Computed values

At the r2SCAN+SOC level, At3In in C2/m, monoclinic (remark: doubtful) shows a hole conductivity effective mass (directional harmonic mean) of 0.524 m_e.